DFT results

antiperovskite Ni3ZnC, Si at the C position, 1 in 8 by DFT-PBEsol => density of electronic states g(E) within roughly 0.4 eV on either side of the Fermi level 0.535 states/eV per atom
ZrVAg [P4/nmm], W at the vanadium position, 1 in 8 by DFT (LDA) => density of electronic states g(E) within roughly 0.4 eV on either side of the Fermi level 0.884 states/eV per atom
TiWSi [Pnma], Mg at the Ti position, 1 in 8 by r2SCAN+SOC => density of electronic states g(E) within roughly 0.4 eV on either side of the Fermi level 0.374 states/eV per atom
Hf4NiGe4 [C2/m], vanadium at the Hf position (14-fold site), 1 in 12 by optB88-vdW => density of electronic states g(E) within roughly 0.4 eV on either side of the Fermi level 0.460 states/eV per atom
Ge2Si13C [Cm] by AM05 => density of electronic states g(E) within roughly 0.4 eV on either side of the Fermi level 0.067 states/eV per atom
UOs2Si2 [Fmmm] by OFR2 => density of electronic states g(E) within roughly 0.4 eV on either side of the Fermi level 0.717 states/eV per atom, largest local spin magnetic moment μ_spin 1.869 Bohr magnetons
Sr2AgPdNi7Au [P-6m2] by WC => density of electronic states g(E) within roughly 0.4 eV on either side of the Fermi level 1.190 states/eV per atom, spin polarisation of the electronic states near the Fermi level -47.09 %, largest local spin magnetic moment μ_spin 0.500 Bohr magnetons
WAl3 [C2/m] by DFT-r2SCAN => density of electronic states g(E) within roughly 0.4 eV on either side of the Fermi level 0.154 states/eV per atom
Tl2CuNiF6 [P4/mmm] by DFT-PBEsol (remark: not the ground state; doubtful) => density of electronic states g(E) within roughly 0.4 eV on either side of the Fermi level 0.383 states/eV per atom, spin polarisation of the electronic states near the Fermi level -16.38 %, largest local spin magnetic moment μ_spin 1.583 Bohr magnetons
MnNi5P [P4/mmm] by r2SCAN+rVV10 => density of electronic states g(E) within roughly 0.4 eV on either side of the Fermi level 0.617 states/eV per atom, spin polarisation of the electronic states near the Fermi level 7.53 %, largest local spin magnetic moment μ_spin 3.752 Bohr magnetons
BaMg2Au2 [I4/mmm], neutral native Au interstitial, 25-atom cell by DFT-r2SCAN => density of electronic states g(E) within roughly 0.4 eV on either side of the Fermi level 0.480 states/eV per atom
Ni7RhPd2 [C2] by r2SCAN+rVV10 => density of electronic states g(E) within roughly 0.4 eV on either side of the Fermi level 1.092 states/eV per atom, spin polarisation of the electronic states near the Fermi level -71.42 %, largest local spin magnetic moment μ_spin 0.910 Bohr magnetons
Ta2Mn [I4/mmm] by DFT-PBEsol => density of electronic states g(E) within roughly 0.4 eV on either side of the Fermi level 0.466 states/eV per atom
RuCu4Ni4 [I4/mmm] by HSE12s => density of electronic states g(E) within roughly 0.4 eV on either side of the Fermi level 0.278 states/eV per atom, spin polarisation of the electronic states near the Fermi level -28.02 %, largest local spin magnetic moment μ_spin 1.987 Bohr magnetons, formation energy referenced to the I4/mmm phases of RuNi8 and RuCu8 2.270 meV atom⁻¹
La2HfRh4Ge3 [P-4m2] by optB88-vdW => density of electronic states g(E) within roughly 0.4 eV on either side of the Fermi level 0.585 states/eV per atom
B2 CoAl [Pm-3m], Zn substituting for Al, 1 in 16 by DFT-HSE06 => density of electronic states g(E) within roughly 0.4 eV on either side of the Fermi level 0.146 states/eV per atom